Simulation summary

r²SCAN+rVV10 run on GaN (wurtzite), Be content 8.33% and Hf content 8.33% of cation sites, stress-free, one quasi-random Ga40Be4Hf4N48 cell finished: mean Born effective charge of N, ⊥ c = -2.66 e, mean Z*∥(N), parallel to c = -2.83 e